First-principles data

DFT-PBE run on Se3W [P4/nmm] finished: energy difference ΔE with respect to the P4/ncc phase = 248.8 meV atom⁻¹